Calculated properties

DFT-PBEsol run on B1 cesium iodide finished: mean high-frequency relative permittivity = 2.875, zero-frequency electronic refractive index (directional average) = 1.696, refractive index difference n_e − n_o = 0.000; vs experiment: CsI (Pm-3m): electronic permittivity = 3.09 (low temperature), refractive index = 1.84 (at 420 nm, Na-activated scintillator)
DFT-PBEsol run on Ba2TiPbO6 (I4/m), on the lattice of Ba2ZrPbO6 (remark: doubtful) finished: mean high-frequency relative permittivity = 6.698, zero-frequency electronic refractive index (directional average) = 2.588
DFT-PBE run on ordered Ge0.5Si0.5O2 (Cmmm) finished: mean high-frequency relative permittivity = 3.860
DFT-PBEsol run on K4ZnP2 (R-3m), +0.5% biaxial strain in the (0001) plane (remark: doubtful) finished: mean high-frequency relative permittivity = 4.735, zero-frequency electronic refractive index (directional average) = 2.176